DFT results

| Compound | System | Functional | Remark | Initial-state In 1s binding-energy shift (relative to its element's mean in the defect-free film) [eV] | Initial-state In 1s binding-energy shift (relative to the same atom without the defect) [eV] |
|---|---|---|---|---|---|
| a-In–Ga–Zn–O with cation ratio In:Ga:Zn = 5:1:3 | In atom (bonded to 5 O; 3.78 Å from the defect) at an O vacancy (charge +2; the missing O was bonded to 3 In and 1 Zn; nearest metals In at 2.3 Å, In at 2.3 Å, Zn at 2.6 Å, In at 2.6 Å and In at 3.7 Å) | DFT (r2SCAN) | not checked against measurements; a learned potential made the glass; without the cell's charged background, about 0.2 eV higher per unit of positive charge; with the core hole its sign may differ | 0.11 | 0.05 |
| amorphous In-Zn oxide (In:Zn = 1:1) | In atom (bonded to 5 O; 3.96 Å from the defect) at interstitial H (charge +1; as a hydroxyl; nearest metals In at 2.3 Å, Zn at 2.5 Å, In at 2.6 Å, In at 2.6 Å and In at 2.9 Å) | DFT (r2SCAN) | not checked against measurements; a learned potential made the glass; without the cell's charged background, about 0.2 eV higher per unit of positive charge; with the core hole its sign may differ | -0.22 | -0.02 |
| amorphous InGaZnO4 of low density (5.24 g/cm³) | In atom (bonded to 5 O; 3.63 Å from the defect) at interstitial H (charge -1; as H on metal; nearest metals Ga at 1.6 Å, Zn at 2.4 Å, Zn at 2.4 Å, Zn at 2.8 Å and In at 3.0 Å) | DFT (r2SCAN) | not checked against measurements; a learned potential made the glass; usually not the lowest form at this charge; without the cell's charged background, about 0.2 eV higher per unit of positive charge; with the core hole its sign may differ | -0.51 | -0.07 |
| a-InZnO (In:Zn = 5:1) | In atom (bonded to 5 O; 2.50 Å from the defect) at interstitial H (charge +1; as a hydroxyl; nearest metals In at 2.5 Å, In at 2.6 Å, In at 2.7 Å, In at 2.9 Å and In at 3.0 Å) | DFT (r2SCAN) | not checked against measurements; a learned potential made the glass; without the cell's charged background, about 0.2 eV higher per unit of positive charge; with the core hole its sign may differ | -0.06 | 0.18 |
| a-In–Ga–Zn–O with cation ratio In:Ga:Zn = 3:2:1 | In atom (bonded to 6 O; 3.60 Å from the defect) at interstitial H (charge +1; as a hydroxyl; nearest metals In at 2.4 Å, In at 2.6 Å, Ga at 2.6 Å, Ga at 2.6 Å and Zn at 2.7 Å) | DFT (r2SCAN) | not checked against measurements; a learned potential made the glass; without the cell's charged background, about 0.2 eV higher per unit of positive charge; with the core hole its sign may differ | -0.33 | 0.07 |
| a-In–Ga–Zn–O with cation ratio In:Ga:Zn = 2:1:1 | In atom (bonded to 5 O; to 6 O without the defect; 2.82 Å from the defect) at interstitial H (charge +1; as a hydroxyl; nearest metals Zn at 2.5 Å, In at 2.7 Å, In at 2.8 Å, In at 3.2 Å and In at 3.2 Å) | DFT (r2SCAN) | not checked against measurements; a learned potential made the glass; without the cell's charged background, about 0.2 eV higher per unit of positive charge; with the core hole its sign may differ | 0.80 | 0.30 |
| amorphous In-Ga-Zn oxide (In:Ga:Zn = 3:1:2) | In atom (bonded to 5 O; 2.65 Å from the defect) at interstitial H (charge +1; as a hydroxyl; nearest metals In at 2.6 Å, In at 2.7 Å, Ga at 2.9 Å, In at 3.0 Å and Ga at 3.1 Å) | DFT (r2SCAN) | not checked against measurements; a learned potential made the glass; without the cell's charged background, about 0.2 eV higher per unit of positive charge; with the core hole its sign may differ | 0.07 | 0.31 |
| a-In–Ga–Zn–O with cation ratio In:Ga:Zn = 4:1:1 | In atom (bonded to 5 O and 1 H; to 6 O without the defect; 1.97 Å from the defect) at an O vacancy holding one H (charge -1; as H on metal; the missing O was bonded to 4 In; nearest metals Ga at 1.7 Å, In at 1.7 Å, In at 1.8 Å, In at 3.2 Å and Zn at 3.6 Å) | DFT (r2SCAN) | not checked against measurements; a learned potential made the glass; it may ionize in a larger cell; metals trap two of the electrons, and in HSE06 such forms are almost never as stable as charge +1; without the cell's charged background, about 0.2 eV higher per unit of positive charge; with the core hole its sign may differ | 0.21 | 0.07 |
| a-In–Ga–Zn–O with cation ratio In:Ga:Zn = 5:1:6 | In atom (bonded to 5 O; to 6 O without the defect; 3.26 Å from the defect) at interstitial H (charge -1; as a hydroxyl; nearest metals Zn at 2.3 Å, Zn at 2.4 Å, Zn at 2.8 Å, Zn at 2.8 Å and In at 2.8 Å) | DFT (r2SCAN) | not checked against measurements; a learned potential made the glass; it may ionize in a larger cell; metals trap two of the electrons, and in HSE06 such forms are almost never as stable as charge +1; includes a lasting rearrangement of the glass; without the cell's charged background, about 0.2 eV higher per unit of positive charge; with the core hole its sign may differ | 0.20 | 0.06 |
| amorphous In2O3 | In atom (bonded to 5 O; to 6 O without the defect; 4.00 Å from the defect) at interstitial H (charge -1; as a hydroxyl; nearest metals In at 2.6 Å, In at 2.7 Å, In at 2.7 Å, In at 2.8 Å and In at 2.9 Å) | DFT (r2SCAN) | not checked against measurements; a learned potential made the glass; it may ionize in a larger cell; metals trap two of the electrons, and in HSE06 such forms are almost never as stable as charge +1; without the cell's charged background, about 0.2 eV higher per unit of positive charge; with the core hole its sign may differ | 0.37 | 0.45 |
| a-In–Ga–Zn–O with cation ratio In:Ga:Zn = 1:2:1 | In atom (bonded to 5 O; 2.77 Å from the defect) at interstitial H (charge +1; as a hydroxyl; nearest metals Zn at 2.4 Å, Ga at 2.4 Å, In at 2.4 Å, Ga at 2.8 Å and In at 2.8 Å) | DFT (r2SCAN) | not checked against measurements; a learned potential made the glass; without the cell's charged background, about 0.2 eV higher per unit of positive charge; with the core hole its sign may differ | 0.50 | 0.15 |
| a-InGaO (In:Ga = 2:1) | In atom (with a share of the trapped electrons; neighbours O at 2.11, 2.17, 2.33, 2.37 and 2.44 Å; nearest metal Ga at 2.60 Å; 2.51 Å from the defect) at interstitial H (charge -1; as a hydroxyl; nearest metals In at 2.4 Å, In at 2.5 Å, In at 2.6 Å, Ga at 2.8 Å and In at 3.1 Å) | DFT (r2SCAN) | not checked against measurements; a learned potential made the glass; the structure isn't a minimum in HSE06; it may ionize in a larger cell; metals trap two of the electrons, and in HSE06 such forms are almost never as stable as charge +1; without the cell's charged background, about 0.2 eV higher per unit of positive charge; with the core hole its sign may differ | -0.18 | -0.03 |
| amorphous In-Zn oxide (In:Zn = 1:3) | In atom (bonded to 6 O; 3.55 Å from the defect) at an O vacancy holding one H (charge +1; as H on metal; the missing O was bonded to 1 In and 3 Zn; nearest metals Zn at 1.9 Å, Zn at 1.9 Å, Zn at 2.5 Å, In at 2.7 Å and In at 3.3 Å) | DFT (r2SCAN) | not checked against measurements; a learned potential made the glass; the structure isn't a minimum in HSE06; without the cell's charged background, about 0.2 eV higher per unit of positive charge; with the core hole its sign may differ | -0.05 | 0.08 |
| a-In–Ga–Zn–O with cation ratio In:Ga:Zn = 4:2:3 | In atom (neighbours O at 2.06, 2.06, 2.12, 2.19 and 2.22 Å; nearest metal Zn at 3.00 Å; 2.7 Å from the defect) at interstitial H (charge +1; as a hydroxyl; nearest metals In at 2.6 Å, In at 2.7 Å, Zn at 2.9 Å, In at 3.2 Å and In at 3.3 Å) | DFT (r2SCAN) | not checked against measurements; a learned potential made the glass; without the cell's charged background, about 0.2 eV higher per unit of positive charge; with the core hole its sign may differ | 0.36 | 0.55 |
| a-In–Ga–Zn–O with cation ratio In:Ga:Zn = 2:3:1 | In atom (bonded to 6 O; 3.75 Å from the defect) at interstitial H (charge -1; as H on metal; nearest metals In at 1.8 Å, Ga at 1.8 Å, Zn at 2.8 Å, Ga at 3.0 Å and In at 3.1 Å) | DFT (r2SCAN) | not checked against measurements; a learned potential made the glass; usually not the lowest form at this charge; without the cell's charged background, about 0.2 eV higher per unit of positive charge; with the core hole its sign may differ | -0.45 | -0.11 |
| a-In–Ga–Zn–O with cation ratio In:Ga:Zn = 1:3:6 | In atom (bonded to 5 O; 2.89 Å from the defect) at an O vacancy holding two H (charge 0; as two H on metals; the missing O was bonded to 1 Ga and 3 Zn; nearest metals Zn at 2.0 Å, Zn at 2.1 Å, Ga at 2.6 Å, Zn at 2.8 Å and Zn at 3.3 Å) | DFT (r2SCAN) | not checked against measurements; a learned potential made the glass; with the core hole its sign may differ | -0.30 | -0.51 |
| a-InGaO (In:Ga = 3:1) | In atom (bonded to 5 O and 1 H; to 6 O without the defect; 1.95 Å from the defect) at an O vacancy holding two H (charge 0; as two H on metals; the missing O was bonded to 2 In and 2 Ga; nearest metals Ga at 2.1 Å, In at 2.1 Å, Ga at 2.2 Å, In at 2.5 Å and Ga at 3.3 Å) | DFT (r2SCAN) | not checked against measurements; a learned potential made the glass; with the core hole its sign may differ | 0.12 | 0.26 |
| amorphous In-Ga-Zn oxide (In:Ga:Zn = 2:1:2) | In atom (bonded to 5 O; to 6 O without the defect; 2.35 Å from the defect) at an O vacancy holding one H (charge +1; as H on metal; the missing O was bonded to 2 In and 2 Zn; nearest metals In at 2.1 Å, In at 2.3 Å, Zn at 2.5 Å, Zn at 3.1 Å and In at 3.7 Å) | DFT (r2SCAN) | not checked against measurements; a learned potential made the glass; without the cell's charged background, about 0.2 eV higher per unit of positive charge; with the core hole its sign may differ | 0.07 | 0.23 |
| a-In–Ga–Zn–O with cation ratio In:Ga:Zn = 3:1:1 | In atom (bonded to 6 O; to 5 O without the defect; 2.79 Å from the defect) at interstitial H (charge +1; as a hydroxyl; nearest metals In at 2.5 Å, Zn at 2.6 Å, In at 2.8 Å, In at 2.8 Å and Zn at 2.8 Å) | DFT (r2SCAN) | not checked against measurements; a learned potential made the glass; includes a lasting rearrangement of the glass; without the cell's charged background, about 0.2 eV higher per unit of positive charge; with the core hole its sign may differ | -0.09 | 0.08 |
| amorphous In-Zn oxide (In:Zn = 2:1) | In atom (bonded to 5 O; to 6 O without the defect; 2.24 Å from the defect) at an O vacancy holding one H (charge -1; as H on metal; the missing O was bonded to 3 In and 1 Zn; nearest metals Zn at 1.8 Å, In at 1.8 Å, In at 2.2 Å, Zn at 2.9 Å and In at 3.2 Å) | DFT (r2SCAN) | not checked against measurements; a learned potential made the glass; it may ionize in a larger cell; metals trap two of the electrons, and in HSE06 such forms are almost never as stable as charge +1; without the cell's charged background, about 0.2 eV higher per unit of positive charge; with the core hole its sign may differ | -0.03 | 0.15 |
| a-In–Ga–Zn–O with cation ratio In:Ga:Zn = 1:4:1 | In atom (bonded to 5 O; 3.41 Å from the defect) at an O vacancy (charge +2; the missing O was bonded to 2 In and 1 Ga; nearest metals Ga at 2.2 Å, In at 2.5 Å, In at 2.6 Å, Ga at 3.1 Å and In at 3.4 Å) | DFT (r2SCAN) | not checked against measurements; a learned potential made the glass; without the cell's charged background, about 0.2 eV higher per unit of positive charge; with the core hole its sign may differ | 0.45 | 0.09 |
| a-In–Ga–Zn–O with cation ratio In:Ga:Zn = 10:1:1 | In atom (bonded to 6 O; 3.87 Å from the defect) at an O vacancy holding one H (charge -1; as H on metal; the missing O was bonded to 3 In and 1 Zn; nearest metals In at 1.7 Å, In at 2.0 Å, In at 2.3 Å, In at 3.5 Å and In at 3.9 Å) | DFT (r2SCAN) | not checked against measurements; a learned potential made the glass; it may ionize in a larger cell; metals trap two of the electrons, and in HSE06 such forms are almost never as stable as charge +1; without the cell's charged background, about 0.2 eV higher per unit of positive charge; with the core hole its sign may differ | 0.09 | 0.13 |
| a-In–Ga–Zn–O with cation ratio In:Ga:Zn = 2:1:3 | In atom (bonded to 7 O; 3.86 Å from the defect) at interstitial H (charge -1; as H on metal; nearest metals Zn at 1.6 Å, Zn at 1.9 Å, Zn at 2.1 Å, Zn at 2.3 Å and Zn at 3.0 Å) | DFT (r2SCAN) | not checked against measurements; a learned potential made the glass; usually not the lowest form at this charge; without the cell's charged background, about 0.2 eV higher per unit of positive charge; with the core hole its sign may differ | -0.22 | 0.04 |
| amorphous In-Zn oxide (In:Zn = 1:5) | In atom (bonded to 5 O and 1 H; to 5 O without the defect; 1.90 Å from the defect) at an O vacancy holding two H (charge 0; as two H on metals; the missing O was bonded to 3 In; nearest metals In at 2.0 Å, In at 2.3 Å, In at 2.8 Å, Zn at 3.5 Å and Zn at 3.6 Å) | DFT (r2SCAN) | not checked against measurements; a learned potential made the glass; with the core hole its sign may differ | -0.01 | 0.04 |
| a-In–Ga–Zn–O with cation ratio In:Ga:Zn = 2:2:1 | In atom (bonded to 6 O; 3.12 Å from the defect) at interstitial H (charge -1; as H on metal; nearest metals In at 1.9 Å, In at 2.0 Å, In at 2.8 Å, In at 3.1 Å and In at 3.4 Å) | DFT (r2SCAN) | not checked against measurements; a learned potential made the glass; usually not the lowest form at this charge; without the cell's charged background, about 0.2 eV higher per unit of positive charge; with the core hole its sign may differ | -0.12 | 0.06 |